Q: What does r2SCAN meta-GGA give for hexagonal tungsten monocarbide in No. 187 (WC-type phase, hydrostatically compressed to 4 GPa, then stretched along [0001], other stresses kept at their preload values, stress and strain measured from the preloaded state)?
A: The strain enthalpy at 1% tensile strain is 3.1 meV per atom, the strain enthalpy at 2.5% tensile strain is 18.5 meV per atom, the strain enthalpy at 5% tensile strain is 70.6 meV per atom, the strain enthalpy at 7.5% tensile strain is 151.0 meV per atom, the strain enthalpy at 10% tensile strain is 255.4 meV per atom and the strain enthalpy at 12.5% tensile strain is 379.8 meV per atom.

Q: What does r2SCAN meta-GGA give for cubic ruthenium monosilicide in No. 221 ([001] shear on (110) at fixed hydrostatic p = 4 GPa, other σ_ij relaxed, σ and ε taken with respect to the unsheared state at p)?
A: The ΔH_strain at 1.4% shear strain is 0.6 meV per atom, the ΔH_strain at 3.5% shear strain is 4.0 meV per atom, the ΔH_strain at 7% shear strain is 17.3 meV per atom and the ΔH_strain at 10.5% shear strain is 40.5 meV per atom.

Q: What does r2SCAN meta-GGA give for cubic boron monoarsenide in No. 216 (relaxed [100] tensile loading at a fixed hydrostatic pressure of 4 GPa, with the pressurized crystal as the stress and strain reference)?
A: The strain enthalpy at 15% tensile strain is 244.2 meV per atom, the strain enthalpy at 17.5% tensile strain is 327.0 meV per atom, the strain enthalpy at 20% tensile strain is 419.4 meV per atom, the strain enthalpy at 22.5% tensile strain is 520.2 meV per atom, the strain enthalpy at 25% tensile strain is 627.6 meV per atom and the strain enthalpy at 27.5% tensile strain is 739.6 meV per atom.